1. D019 lanthanum trialuminide: DFT-r2SCAN elongation at peak tensile stress 14 %, c-axis ideal tensile strength σ_ideal 11.7 GPa
2. triclinic Ag2HgSiSeS3 in P1, No. 1, no spin: DFT-r2SCAN ρ_calc 5.58 g/cc, cohesive energy 3.18 eV per atom
3. tetragonal Zr9Ni11 in I4/m, No. 87: DFT-r2SCAN net magnetization 0.00 Bohr magnetons per atom
4. Ta2BeSi in P21/m: DFT-r2SCAN ρ_calc 11.90 g/cc, energy above the lowest-energy combination of other phases -62 meV/atom, cohesive energy 6.70 eV per atom, D(E_F) 0.20 per eV per atom